CaSc2Pt3 [P4/mmm], Ni substituting for Pt (14-fold site), 1 in 12 by DFT-LDA (remark: doubtful: it includes the strain energy of another functional's geometry) → substitution energy 1.48 eV
Zr2Ga (10-10) surface [No. 194], 12.5 Å thick layer by DFT-LDA (remark: doubtful: it includes the strain energy of another functional's geometry) → surface energy per unit area 2.17 J/m^2
Ga2B5N6As [Cm], neutral B vacancy (site 3 of 5), 42-atom cell, from the pure elements by r2SCAN meta-GGA → formation enthalpy 2.72 eV
Ga2Al3P5 (100) surface [No. 5], 4.3 Å thick layer by PET-OMAD-S+D3(BJ) (machine-learned potential) → surface energy per unit area 1.47 J/m^2
GaSn7Si6Ge10 [No. 1], distant pair by HSE06 hybrid DFT (remark: doubtful: it includes the strain energy of another functional's geometry) → pair interaction energy E_int (negative values indicate attraction) 0.157 eV
LaRuSbO6 [P312] by HSE06 hybrid DFT → highest spin moment of any atom 1.353 μ_B, hole effective mass (harmonic mean over directions) 2.745 m₀
La2AgSi3 (11-20) surface [No. 187], 4.2 Å thick layer by MACE-MPA-0 (machine-learned potential) → surface energy per unit area 0.95 J/m^2
Mg5Rh6Bi (010) surface [No. 65], 19.8 Å thick layer by HSE06 hybrid DFT → work function φ 4.23 eV
Zr3S5Se [No. 1], Te_{Se}, on 1 of 4 sublattice sites by SG4 → calculated largest eigenvalue gap in the neighborhood of the Fermi level 0.595 eV, calculated HOMO-LUMO energy gap ΔEHL 0.595 eV
Zr2TiRuN4 (010) surface [No. 11], 6.4 Å thick layer by DFT (PBEsol) → surface energy per unit area 2.54 J/m^2
CaPtP (110) surface [No. 26], 3.8 Å thick layer by DFT (PBEsol) → valence band maximum below the vacuum level 2.66 eV
Ca3Zn4 [No. 71] by HSE06 hybrid DFT → E_f -0.22 eV atom⁻¹